r²SCAN+rVV10 gives N-covered Cu(100) at a coverage of 15.8 N atoms/nm², starting from the clean surface (lateral cell area of 1.01 nm²) (remark: a rebuilt layer, which a real surface needn't reach; from a provisional projection) an avg. N-Cu ICOHP (added N bonded to 5 Cu, ≥1 of them over 0.6 Å above it) of -2.94 eV and a mean nitrogen–copper bond order from ICOBI for added nitrogen that is 5-fold coordinated by copper and sits over 0.6 Å below at least one of those atoms of 0.36.